Computed values

Within HSE06 on r2SCAN geometries, a Zn atom (neighbours O at 1.94, 1.97, 2.02 and 2.06 Å; H at 1.81 Å; nearest metal Ga at 2.85 Å; 1.81 Å from the defect) at interstitial H (charge 0; as H on metal; nearest metals Zn at 1.8 Å, Zn at 1.9 Å, Ga at 2.5 Å, Zn at 2.8 Å and Ga at 3.2 Å) in melt-quenched amorphous InGaZnO4 (quench rate 3 K/ps) (remark: a learned potential made the glass; the structure isn't a minimum in HSE06; this form is never the stable one in HSE06) is found to have an atomic s spin population ρs in the PAW sphere of -0.016 electrons, a p-orbital spin population in the atom's PAW sphere of -0.006 electrons and a local d spin magnetization in the PAW sphere of 0.068 electrons.